Task: estimate the r2SCAN result for Cu2TaO3 [P2/c, monoclinic].
Answer: formation energy -1.9 eV/atom